I4/mmm TiAl3(001) on Pm-3m BaSnO3(100) by r²SCAN+rVV10 (remark: this method failed a lab check: work of separation) → work of separation 2.70 J/m²
niobium digermanide (10-10) on a zinc selenide (110) substrate by r²SCAN+rVV10 (remark: this method failed a lab check: work of separation) → work of separation 1.14 J/m²
SiH on Sb2Te2Se by r²SCAN+rVV10 with HSE06 band edges (remark: this method failed a lab check: barrier for holes) → hole barrier from the lower sheet into the upper 0.370 eV
Zr3P (P4_2/n, #86), (1 0 0) surface by r²SCAN → work function 3.34 eV
AlGaN (62.5% Al)/AlGaN (87.5% Al) heterojunction, coherently strained to (0001)-oriented AlN by HSE06+SOC → electron barrier from the first layer into the second 0.390 eV, calculated first layer's gap 4.69 eV, calculated second layer's gap 5.33 eV
beryllium (0001) on a calcium sulfide (100) substrate by r²SCAN+rVV10 (remark: this method failed a lab check: work of separation) → work of separation 0.603 J/m²
Mg6Zn2TeSe2S5 (P-4m2) by r²SCAN → net magnetic moment 0.00 μB/atom
silver–iridium interface by r²SCAN → interface energy 1.07 J/m², work of separation 2.36 J/m²
calcium titanate (100) on a gadolinium aluminate (001) substrate by r²SCAN+rVV10 → work of separation 3.22 J/m², shortest distance across 1.89 Å, interface dipole -0.299 eV
Na2ZnSiS4 (I-4, #82) by r²SCAN → volume 22.0 Å³/atom
AlSb/In0.25Al0.75As0.25Sb0.75 on In0.25Al0.75As0.25Sb0.75(001) by HSE06+SOC → electron barrier from the first layer into the second -0.0588 eV, hole barrier from the first layer into the second -0.000746 eV, calculated first layer's gap 1.50 eV, calculated second layer's gap 1.44 eV
gallium (100) deposited on MgBe2N2 (0001) by r²SCAN+rVV10 with HSE06 band edges (remark: this method failed a lab check: a barrier's change between two metals on one substrate) → electron barrier 3.90 eV, hole barrier 1.52 eV